Simulation summary

CCSD(T)//PBE0-D3(BJ) gives the gas-phase reaction Ru(EtCp)Et(CO)2 + SiH4 → Ru(EtCp)H(CO)2 + SiH3Et (remark: not checked against measurements) a ΔH_298K for the reaction of -56.3 kJ mol⁻¹. PBE0-D3(BJ) predicts that the gas-phase reaction AlCl2(NiPr2) → AlHCl2 + iPrN=CMe2 (remark: not checked against measurements) has a ΔH_298K for the reaction of 159.8 kJ mol⁻¹ and an entropy of reaction at 298 K and 1 bar of 194 J/(mol K).